When the etch step (*Ge)2(*GeH)Ge• + CH2F2(g) → (*Ge)2(*GeH)GeF + CH2F(g) (the dangling bond taking F from CH2F2) on Ge(100)-(2×1), with one H on each dimer atom (1.28 nm² cell) is calculated with transition-state theory on r2SCAN+rVV10 (remark: this method missed its lab check on barriers; semilocal DFT tends to lower or remove radicals' barriers), the common logarithm of the rate in s⁻¹ per empty site for crossing the barrier from the gas at 1 Torr and 25 °C is -13.6, the common logarithm of the rate in s⁻¹ per empty site for crossing the barrier from the gas at 1 Torr and 250 °C is -6.4, the common logarithm of the rate in s⁻¹ per empty site for crossing the barrier from the gas at 1 Torr and 600 °C is -2.3, the base-10 logarithm of the first-order rate constant in s⁻¹ for reaction of the adsorbed reactant at 25 °C is -6.6 and the base-10 logarithm of the first-order rate constant in s⁻¹ for reaction of the adsorbed reactant at 250 °C is 1.8. When the reaction O-H* + BF3 → O-BF2* + HF (first ligand exchange) on α-cristobalite SiO2(101) surface with 4.9 single silanol groups/nm² (simulation cell of area 1.63 nm²) is calculated with transition-state theory on HSE06-D3(BJ)//r2SCAN+rVV10 (remark: r2SCAN+rVV10 missed its lab check on barriers), the log_10 r for barrier crossing from the gas phase (r in s⁻¹ per unoccupied site, p = 1 Torr, T = 100 °C) is -0.7, the log_10 r for barrier crossing from the gas phase (r in s⁻¹ per unoccupied site, p = 1 Torr, T = 200 °C) is -0.5, the log_10 r for barrier crossing from the gas phase (r in s⁻¹ per unoccupied site, p = 1 Torr, T = 300 °C) is -0.3, the log_10 r for barrier crossing from the gas phase (r in s⁻¹ per unoccupied site, p = 1 Torr, T = 400 °C) is -0.2, the log10 of the first-order rate constant in s⁻¹ for barrier crossing from the adsorbed state at 100 °C is 3.2 and the log10 of the first-order rate constant in s⁻¹ for barrier crossing from the adsorbed state at 200 °C is 5.0. We ran transition-state theory on HSE06-D3(BJ)//r2SCAN+rVV10 on the etch step (*Si)(*SiH)2SiI + I(g) → (*SiH)2SiI2 + *Si• (I• breaking the Si-Si back bond) on Si(110) capped by a monolayer of H, one on each topmost Si (cell area 1.25 nm²) (remark: this method missed its lab check on barriers; semilocal DFT tends to lower or remove radicals' barriers; without the halogen atom's spin-orbit coupling) and found that its log10 of the pseudo-first-order rate constant in s⁻¹ per free site, from the gas at 1 Torr and 250 °C is 2.4 and its log10 of the pseudo-first-order rate constant in s⁻¹ per free site, from the gas at 1 Torr and 600 °C is 3.2.